crystal & method & remark & nearest surface N distance from adsorbate Mo [Å] & shortest Mo_ads–Mo_surf distance [Å] & nearest surface Mo distance from adsorbate I [Å] & nearest surface Mo distance from adsorbate N [Å] & longest intra-adsorbate Mo-I bond length [Å] & d(Mo–N) in the adsorbate [Å] \\
\hline
Mo(NH2)I2 adsorbed on Mo/N-terminated β-Mo2N(001) & rev-vdW-DF2 & the program warned about an electronic state & 2.10 & 2.24 & 2.91 & 2.15 & 3.00 & 2.16 \\